1. ordered Ga₀.₅Al₀.₅As (space group P3m1), Sn_Al (site 3 of 3), on 1 of 9 sublattice sites: LDA (remark: doubtful) net spin magnetic moment per cell 0.000 μ_B, maximum atom-resolved spin moment 0.000 μ_B
2. Y3Ni2Zn (space group P4/mmm): PBEsol elastic constant C33 116.8 GPa, elastic constant C44 35.32 GPa, Poisson's ratio from the Hill-averaged bulk and shear moduli 0.320, longitudinal sound velocity vl (polycrystalline) 4.495 km s⁻¹, polycrystalline transverse sound velocity 2.311 km s⁻¹, Debye temperature (elastic) 285.9 K
3. Ag3 Cd1 Cu2 Mg2 (space group C222): HSE06 computed band gap 0.00 eV
4. ordered Cd₀.₂Zn₀.₈Te (010) surface (space group Cm), slab thickness = 6.5 Å: HSE06 computed direct band gap 2.552 eV
5. Mo1 Nb10 (space group C2/m), neutral Oᵢ, 33-atom supercell: HSE06 DOS within ~0.4 eV of EF 0.921 states/eV per atom
6. H8 Np1 Y3 (space group Pm-3m): MACE-MPA-0 (machine-learned potential) (remark: not the ground state) shear modulus (VRH average) 51.97 GPa, Hill Young's modulus EH 129.9 GPa, frequency of the highest optical mode at Γ in the computed cell 1108 cm-1, mixing energy relative to NpH₂ and YH₂ in the Fm-3m structure 10.41 meV/atom, Poisson's ratio from the Hill-averaged bulk and shear moduli 0.250, longitudinal sound velocity vl (polycrystalline) 5.138 km s⁻¹
7. In2 Ni3 Pd1 Zr2 (space group P-4m2), Y_Zr, on 1 of 8 sublattice sites: PBEsol DOS within ~0.4 eV of EF 0.690 states/eV per atom
8. ordered BaAl₂Si₁.₅Ge₀.₅ (space group C222), Sb_Si (5-fold site), on 1 of 9 sublattice sites: PBEsol substitutional energy 0.06 eV